BaAg2Sb2 [P4/nmm], (110) surface, 9.5 Å film by r²SCAN → density of states N(E) averaged over approximately EF ± 0.2 eV 0.450 states/eV per atom
Sn3Sb2As [I4/mmm], (100) surface, film thickness 8.5 Å by HSE → density of states N(E) averaged over approximately EF ± 0.2 eV 0.397 states/eV per atom
Hf2Ru [P4/mmm] by r²SCAN → density of states N(E) averaged over approximately EF ± 0.2 eV 0.655 states/eV per atom
titanium rhodium germanide TiRhGe, (11-20)-cut slab, with a thickness of about 9 Å, orientation given in the ordered crystal's own axes by HSE → density of states N(E) averaged over approximately EF ± 0.2 eV 0.523 states/eV per atom
intermetallic TiNb [P4/mmm] by GGA-PBEsol → density of states N(E) averaged over approximately EF ± 0.2 eV 1.540 states/eV per atom, average electron speed at the Fermi level 4.139 10⁵ m/s
Ca2W2N5 [C2/m], (001) surface, 17.1 Å film by r2SCAN+D3(BJ) → density of states N(E) averaged over approximately EF ± 0.2 eV 0.274 states/eV per atom
intermetallic Ta4FeCo [I422], (100) surface, film thickness 6.0 Å by GGA-PBEsol → density of states N(E) averaged over approximately EF ± 0.2 eV 1.181 states/eV per atom
scandium selenide Sc2Se [Pnma], (100) surface, film thickness 14.4 Å by LDA → density of states N(E) averaged over approximately EF ± 0.2 eV 1.101 states/eV per atom
Ir, (0001)-cut slab, thickness ~13 Å, Pd replacing the outermost Ir atoms by HSE → density of states N(E) averaged over approximately EF ± 0.2 eV 0.898 states/eV per atom
intermetallic ScAu, (110)-cut slab, ~14 Å thick by GGA-PBEsol → density of states N(E) averaged over approximately EF ± 0.2 eV 0.901 states/eV per atom
zirconium cobalt silicide Zr2CoSi [Pmc21] by r2SCAN+rVV10 → density of states N(E) averaged over approximately EF ± 0.2 eV 0.901 states/eV per atom
Ge2Si7C [R3m], (11-20) surface, film thickness 5.6 Å by HSE → density of states N(E) averaged over approximately EF ± 0.2 eV 0.149 states/eV per atom